DFT results

Al$_4$Co$_3$(10$\bar{1}$1) surface [R$\bar{3}$m], 6.8 Å thick film by HSE06 hybrid DFT (remark: doubtful: it includes the strain energy of another functional's geometry) => E$_{surf}$ 1.5 J/m2
Mg5CdS6 [C2/m], (010) surface, 16.6 Å film by DFT-LDA => CBM depth below vacuum 3.8 eV
NiCo$_3$ [P6$_3$/mmc] by vdW-DF-cx => electronic density of states near the Fermi level (within about 0.4 eV) 0.868 states/eV per atom, near-E$_F$ spin polarization -54.22 %, largest atomic spin magnetic moment 1.630 μB
Zn$_3$Mo(0001) surface [P6$_3$/mmc], 11.1 Å thick film by r2SCAN meta-GGA => work function Φ 4.6 eV
Ir$_2$Ta$_3$Zr$_3$ [R32] by DFT-LDA (remark: doubtful: it includes the strain energy of another functional's geometry) => enthalpy of formation -0.4 eV atom⁻¹
Cd3SSe2 [Cc], (010) surface, 12.7 Å film by OFR2 => ionization energy 5.7 eV
Al$_2$ScInO$_6$ [Cm] by r2SCAN meta-GGA => CBM effective mass 0.46 m₀
VMo$_2$Se$_6$ [Cm], neutral interstitial vanadium, cell size N$_{atoms}$ = 27 by r²SCAN+rVV10 => largest displacement of a host atom 0.061 Å
Co$_3$Al$_2$NiPt$_4$ [Amm2] by r2SCAN meta-GGA => mass density 13.38 g/cm3, mean nearest-neighbor separation 2.593 Å, a 3.603 Å, length of lattice vector b 3.807 Å, length of lattice vector c 19.36 Å, average bond length from Al to its 14 closest atoms 2.795 Å
SrGe2As2, neutral Ge vacancy in a sheet, 35-atom cell by HSE06 hybrid DFT (remark: doubtful) => CBM depth below vacuum 5.0 eV
SrBa$_2$SeO$_6$(110) surface [Fm$\bar{3}$m], 8.8 Å thick film by r2SCAN meta-GGA => theoretical lowest direct band-gap energy E$_{dir}$ 2.139 eV
Zn$_{10}$Ni$_2$Sc [P$\bar{1}$], Ag$_\text{Ni}$, site fraction 1/4 by r2SCAN meta-GGA => ΔE$_{sub}$ 0.9 eV
CaBaGe(100) surface [Pnma], 17.0 Å thick film by DFT (PBEsol) => E$_{surf}$ 0.9 J/m2
strontium arsenide(100) surface [Immm], 6.8 Å thick film by HSE06 hybrid DFT (remark: doubtful) => work function Φ 3.2 eV
Zn$_2$Cd$_4$S$_5$Te [P3m1], V$_\text{Zn}^{0}$ (next to 4 S), cell size N$_{atoms}$ = 36 by DFT-LDA (remark: doubtful: the moment doesn't fit the electron count, so bands are partly filled on this k-mesh) => net spin magnetic moment per cell 1.132 μB, largest atomic spin magnetic moment 0.176 μB
WVTaSi$_6$(100) surface [Fmm2], 9.1 Å thick film by DFT (PBEsol) => E$_{surf}$ 2.4 J/m2
YInO3 [P63cm], Sb substituting for In, 1 in 6 by optB88-vdW (remark: doubtful: it includes the strain energy of another functional's geometry) => ΔE$_{sub}$ 1.6 eV
Co6Ga4Sn3Ge [C2] by r2SCAN meta-GGA => mass density 8.708 g/cm3, mean nearest-neighbor separation 2.458 Å, a 5.877 Å, length of lattice vector b 11.71 Å, length of lattice vector c 5.884 Å, cell angle beta (conventional cell) 92.24 deg
MoZr$_2$B$_6$(10$\bar{1}$0) surface [P6/mmm], 9.3 Å thick film by DFT (PBEsol) => electronic density of states near the Fermi level (within about 0.2 eV) 0.282 states/eV per atom
Al$_2$CuYb [C2/m], Al$_\text{Yb}^{0}$ (20-fold site), cell size N$_{atoms}$ = 36 by DFT (PBEsol) => average outward relaxation of the first-neighbor shell around the defect -0.080 Å, largest displacement of a host atom 0.414 Å
Ba2CaRuO6 [I4/m], neutral Ca-on-Ba antisite, 30-atom cell by DFT (PBEsol) (remark: not the ground state) => electronic density of states near the Fermi level (within about 0.4 eV) 0.405 states/eV per atom, largest atomic spin magnetic moment 1.069 μB
GaSF, V$_\text{S}^{0}$ in a sheet, cell size N$_{atoms}$ = 48 by DFT (PBEsol) (remark: doubtful) => ionization energy 6.5 eV
HgZn$_2$SnS$_4$ [P$\bar{4}$2m] by N12 (remark: doubtful: the cell and its end members may not have kept one structure) => mixing enthalpy with respect to P$\bar{4}$3m SnHg$_3$S$_4$ and P$\bar{4}$3m SnZn$_3$S$_4$ -4.374 meV per atom
potassium tetrafluorobromate(III) [I4/mcm], F$_\text{i}^{0}$, 24-atom cell, μ$_i$ = μ$_i$(pure element) by HSE06 hybrid DFT (remark: doubtful: it includes the strain energy of another functional's geometry) => formation energy 0.9 eV
ordered Hf$_{0.2}$Zr$_{0.6}$Ti$_{0.2}$N [I4mm] by r2SCAN meta-GGA => a 3.197 Å, length of lattice vector c 22.57 Å
Pt$_2$La$_3$Si$_4$(001) surface [C2/m], 8.3 Å thick film by r2SCAN meta-GGA => E$_{surf}$ 1.2 J/m2
zinc metasilicate(010) surface [Pnc2], 7.2 Å thick film by HSE06 hybrid DFT => ionization energy 7.7 eV
Ti2IrSi2 [P4/mbm], Co substituting for Ir, 1 in 8 by BLYP (remark: doubtful: it includes the strain energy of another functional's geometry) => ΔE$_{sub}$ 0.8 eV
Zn$_3$Hg$_4$Te$_7$ [Cm], In$_\text{Hg}$ (site 4 of 4), site fraction 1/12 by HSE06 hybrid DFT (remark: doubtful) => ΔE$_{sub}$ 0.5 eV
Ba2MgO3 [C2/c], (001) surface, 6.2 Å film by HSE06 hybrid DFT => ionization energy 4.9 eV
AlIn$_2$PSb$_2$ [I$\bar{4}$m2], Si$_\text{Al}$, site fraction 1/5 by r²SCAN+rVV10 => theoretical largest energy gap near the Fermi level 0.445 eV, theoretical HOMO-LUMO gap 0.000 eV
SnFe$_2$ScO$_6$ [R3] by DFT-LDA => electronic density of states near the Fermi level (within about 0.4 eV) 0.706 states/eV per atom, near-E$_F$ spin polarization 2.11 %, largest atomic spin magnetic moment 3.517 μB